Computed values

the reaction SiH3Cl* → SiH2Cl* + H* on Co/Si-terminated CoSi(100) precovered with 3.4 CH2CHCH2 per nm², 1.17 nm² cell / optB88-vdW//rev-vdW-DF2 (remark: not checked against measurements; the layer rearranges into a higher form than its reference, and a lower one may exist; it may split as it lands) / surface reaction energy ΔE, each adsorbate in its own cell -0.32 eV
bare tetragonal SrTiO3(001), SrO-ended, ordered monolayer of the phosphonic acid C6H7O3P (R-PO(OH)2 → RPO3H* + H*, R = phenyl, H* on a surface anion) / BEEF-vdW on rev-vdW-DF2 geometries (remark: not checked against measurements; a small difference, which magnifies errors; at one density or more, protons moved, so the layer isn't quite the equation's product) / grafting energy per additional molecule between grafting densities of 3.30 and 4.95 nm⁻² (negative = favourable) -1.5 eV